First-principles data

compound & space group & system & theory & remark & result & lab value \\
\hline
CaFeTi(PO4)3 & R3c & - & r2SCAN+U & - & avg. on-site spring constant k of Ca 114 N/m; avg. on-site spring constant k of Fe 286 N/m; avg. on-site spring constant k of Ti 382 N/m; avg. on-site spring constant k of P 994 N/m; avg. on-site spring constant k of O 348 N/m & - \\
CuO & No. 131 & - & r2SCAN & - & a-axis CTE at 300 K 6.3 ×10⁻⁶ K⁻¹; thermal expansion coefficient along the b axis at 300 K 6.3 ×10⁻⁶ K⁻¹; α_c(300 K) 4.0 ×10⁻⁶ K⁻¹ & CuO (C2/c): linear thermal expansion coefficient 9.3 10⁻⁶/K (293 to 873 K), linear thermal expansion coefficient 9.3 10⁻⁶/K (mean) \\
BiSbTeSe2 & No. 160 & - & r2SCAN+rVV10 and r2SCAN & - & effective e_33 along the optimum direction 0.66 C m⁻²; maximum longitudinal piezoelectric strain coefficient 20.4 pC/N; largest shear piezoelectric modulus d 35.3 pC/N; magnitude of the hydrostatic piezoelectric coefficient d_h 16.0 pC/N; maximum g_33 over all directions 112 mV m/N; maximum thickness-mode electromechanical coupling coefficient k_t² 6.3 % & - \\
CdCON2H4Cl2 & No. 2 & negative charge carriers (e⁻) & r2SCAN + spin-orbit coupling & - & S (600 K, doping 1e+18 cm⁻³) -521 uV/K; S (600 K, doping 1e+19 cm⁻³) -324 uV/K; S (600 K, doping 1e+20 cm⁻³) -145 uV/K; S (600 K, doping 1e+21 cm⁻³) -29 uV/K & - \\
CdZnSeS & No. 160 & holes in the valence band & r2SCAN + spin-orbit coupling & The undoped crystal's own electrons and holes change the coefficient by 10 μV/K or more up to 10¹⁸ per cm³ at 900 K, and the second set's often at heavier doping and lower temperature too. Those values hang on the gap, and on giving electrons and holes the same relaxation time. r2SCAN usually makes a gap too narrow. HSE06 gives these bands a gap of 1.49 eV & (S²σ/τ)_max at T = 300 K subject to abs(S) ≥ 100 μV/K 4.5 ×10¹⁰ W/(m K² s); (S²σ/τ)_max at T = 600 K subject to abs(S) ≥ 100 μV/K 18 ×10¹⁰ W/(m K² s) & - \\
BaAsS3 & No. 14 & negative charge carriers (e⁻) & r2SCAN + spin-orbit coupling & - & S (900 K, doping 1e+18 cm⁻³) -766 uV/K; S (900 K, doping 1e+19 cm⁻³) -567 uV/K; S (900 K, doping 1e+20 cm⁻³) -368 uV/K; S (900 K, doping 1e+21 cm⁻³) -164 uV/K & - \\
HgZn2S3 & Fdd2 & - & HSE06 & - & clamped-ion dielectric permittivity ε(∞) 5.87; refr. index 2.42; linear birefringence 0.021; sub-gap reflectivity R 0.173; electronic polarizability 19.0 Å³ per formula unit & - \\
VAs2O7 & P21 & - & r2SCAN+U & - & average vibrational frequency of the vanadium atoms 312 cm^-1; average vibrational frequency of the arsenic atoms 322 cm^-1; average vibrational frequency of the oxygen atoms 467 cm^-1 & - \\
KAuF4 & I4/mcm & - & r2SCAN & - & avg. on-site spring constant k of K 46 N/m; avg. on-site spring constant k of Au 581 N/m; avg. on-site spring constant k of F 142 N/m & - \\
galena (PbS) & No. 225 & - & r2SCAN+rVV10 & - & phonon cut-off frequency ν_max 246 cm^-1; highest zone-centre LO frequency 225 cm^-1; average phonon wavenumber 113 cm^-1; T_D derived from the average phonon frequency 216 K; largest phonon band gap 0 cm^-1; phonon zero-point energy E_ZP 21.0 meV atom⁻¹ & zone-centre LO phonon 212 cm⁻¹ (cubic), Debye temperature 227 K (200 K, calorimetric) \\
Sr6Mg7H26 & No. 12 & holes in the valence band & HSE06 + spin-orbit coupling & - & S (600 K, doping 1e+18 cm⁻³) 681 uV/K; S (600 K, doping 1e+19 cm⁻³) 483 uV/K; S (600 K, doping 1e+20 cm⁻³) 284 uV/K; S (600 K, doping 1e+21 cm⁻³) 79 uV/K & - \\
rutile GeO2 & P42/mnm & - & r2SCAN & - & temperature derivative of thermal pressure in the a direction at 300 K 3.8 MPa/K; ∂P_b/∂T at constant strain at 300 K 3.8 MPa/K; thermal pressure coefficient along the c axis at 300 K 3.9 MPa/K & - \\